Computed values

## Al₂BaO₆Zr [P4/mmm, #123]
GGA-PBE results
remark: doubtful: it includes the strain energy of another functional's geometry
ΔHf: -2.87 eV per atom

## BGaP₂ [R3m, #160]
r2SCAN+D3(BJ) results
remark: doubtful: it includes the strain energy of another functional's geometry
ΔHf: -0.21 eV per atom

## Fe5Co2Ni3 [P4/mmm]
r²SCAN results
remark: doubtful: it includes the strain energy of another functional's geometry
ΔHf: -0.05 eV per atom

## rocksalt BiSe
rVV10 results
remark: doubtful: it includes the strain energy of another functional's geometry
ΔHf: -0.15 eV per atom
experiment: BiSe (P-3m1): formation enthalpy = -46.1 kJ/mol (298.15 K)

## Ge3C [Pmn21]
GGA-PBEsol results
ΔHf: 0.42 eV per atom

## wurtzite CdSe [P63mc]
SCAN results
remark: doubtful: it includes the strain energy of another functional's geometry
ΔHf: -0.70 eV per atom
experiment: formation enthalpy = -136.4 kJ/mol

## WNb2ReS8 [Pmm2]
LDA results
remark: doubtful: it includes the strain energy of another functional's geometry
ΔHf: -1.12 eV per atom

## Cs₂GaI₆Li [P4/mmm, #123]
GGA-PBE results
ΔHf: -1.15 eV per atom

## ordered Na₀.₅Li₀.₅AlO₂ [C2/m, #12]
SevenNet-l3i5+D3(BJ) (machine-learned potential) results
ΔHf: -2.73 eV per atom

## ordered Ge₀.₇₅Si₀.₂₅ [R3m, #160]
TPSS results
ΔHf: 0.02 eV per atom

## Nb₅P₆Ta [Pmm2, #25]
TPSS results
remark: doubtful: it includes the strain energy of another functional's geometry
ΔHf: -1.01 eV per atom

## Ba2LaAg3O7 [Pmmm]
BLYP results
remark: doubtful: it includes the strain energy of another functional's geometry
ΔHf: -1.75 eV per atom

## PrFe4P12 [Im-3]
GGA-PBE results
ΔHf: -0.62 eV per atom

## ReTe₂ [Pa-3, #205]
r²SCAN results
remark: doubtful: it includes the strain energy of another functional's geometry
ΔHf: 0.21 eV per atom

## NbP [P-6m2, #187]
RPBE results
remark: doubtful: it includes the strain energy of another functional's geometry
ΔHf: -0.97 eV per atom

## NZr [P6₃/mmc, #194]
LDA results
ΔHf: -2.37 eV per atom
experiment: NZr (Fm-3m): formation enthalpy = -365.3 kJ/mol (298.15 K)

## Al₈C₃Si₃ [C2/m, #12]
GGA-PBEsol results
ΔHf: 0.20 eV per atom

## SrTiO3 [Imma]
r²SCAN results
ΔHf: -3.50 eV per atom
experiment: SrTiO3 (Pm-3m): formation enthalpy = -400.9 kcal/mol, or -3.477 eV/atom (298 K)

## MoNbN2 [P3m1]
MACE-MPA-0 (machine-learned potential) results
ΔHf: -0.53 eV per atom

## In2GaP3 [P3m1]
GGA-PBEsol results
ΔHf: -0.25 eV per atom

## AlGaSb2 [P-4m2]
GGA-PBE results
ΔHf: -0.16 eV per atom

## AlO₃Sc [R3m, #160]
GGA-PBEsol results
ΔHf: -3.07 eV per atom

## AuLiMgSn [F-43m, #216]
revPBE results
ΔHf: -0.39 eV per atom

## AgPt [P-6m2, #187]
r2SCAN+rVV10 results
remark: doubtful: it includes the strain energy of another functional's geometry
ΔHf: -0.07 eV per atom

## MoS₈TaW₂ [P-6m2, #187]
GGA-PBEsol results
remark: doubtful: it includes the strain energy of another functional's geometry
ΔHf: -0.98 eV per atom

## Pt5InSi [P4/mmm]
PET-OMat-S (machine-learned potential) results
ΔHf: -0.54 eV per atom

## ordered GaP₀.₅Sb₀.₅ [P-4m2, #115], P-4m2 order with 17% unlike pairs
r²SCAN results
ΔHf: -0.31 eV per atom

## FeMn₂Pt [F-43m, #216]
rSCAN results
remark: doubtful: it includes the strain energy of another functional's geometry
ΔHf: -0.11 eV per atom

## C14 Laves phase Fe₂Ti
PET-OMat-S (machine-learned potential) results
ΔHf: -0.29 eV per atom
experiment: formation enthalpy = -87.446 kJ/mol, or -0.30211 eV/atom (298 K)

## Ge₂NiPt₃Si₂ [Pm, #6]
GGA-PBEsol results
ΔHf: -0.58 eV per atom

## CN₂NbTa₂ [Cm, #8]
GGA-PBE results
ΔHf: -0.91 eV per atom

## Hf5Nb3C8 [P4/mmm], P4/mmm order with 50% unlike pairs
GGA-PBEsol results
ΔHf: -0.87 eV per atom